Calculated properties

Crystal, Case, Method, Remark, Result
reaction Ru(C6H6)(chd)* → Ru(cyclo[CCHCHCHCHCH])(chd)* + H* on Ru(0001) precovered with 2.5 CN per nm², "1.59 nm² cell, chd: 1,3-cyclohexadiene", harmonic transition-state theory on RPBE//rev-vdW-DF2, -, "log10 of the forward rate constant in s⁻¹ (200 °C) 6.8; log10 of the forward rate constant in s⁻¹ (300 °C) 7.9; log10 of the forward rate constant in s⁻¹ (400 °C) 8.7; log10 of the backward rate constant in s⁻¹ (300 °C, per site at unit coverages) -7.9"
surface reaction MoCl4(ads) + H(ads) → MoCl3(ads) + HCl(ads) on Mo(110) bearing 10.7 preadsorbed H per nm², lateral cell area: 1.12 nm², harmonic transition-state theory on RPBE//rev-vdW-DF2, "it may split as it lands; the barrier may be too high, as the path starts above the reactants' lowest state; only an estimate, as no saddle converged; may be too fast, as any rise to the separated fragments isn't counted", "log10 of the forward rate constant in s⁻¹ (200 °C, per site at unit coverages) -11.0; log10 of the forward rate constant in s⁻¹ (300 °C, per site at unit coverages) -6.6; log10 of the forward rate constant in s⁻¹ (400 °C, per site at unit coverages) -3.6"